Simulation summary

| Compound | Case | Theory | Remark | Result |
|---|---|---|---|---|
| a free-standing (100) film of 6 cation layers cut from polar orthorhombic (Pca21) ZrO2 | polar axis c, with 1 NH3 taken up on each face per 26 Å² cell | PBEsol on r2SCAN+rVV10 geometries | not checked against measurements; sensitive to the arrangement of H | vacuum-level difference ΔE_vac between the two sides (absolute value) 0.00 eV |
| a free-standing (011) film of 8 cation layers cut from monoclinic (P21/c) HfO2 | with 2 H2O taken up on each face per 37 Å² cell | PBEsol on r2SCAN+rVV10 geometries | not checked against measurements; sensitive to the arrangement of H | vacuum-level difference ΔE_vac between the two sides (absolute value) 0.01 eV |
| a free-standing (010) film of 6 cation layers cut from monoclinic (P21/c) Hf0.5Zr0.5O2 | Hf and Zr in alternate planes, with 1 HF taken up on each face per 27 Å² cell | HSE06 on r2SCAN+rVV10 geometries | not checked against measurements; sensitive to the arrangement of H | vacuum-level difference ΔE_vac between the two sides (absolute value) 0.01 eV; IE shift vs. bare film (from bulk Ev, avg. of both faces) -0.32 eV |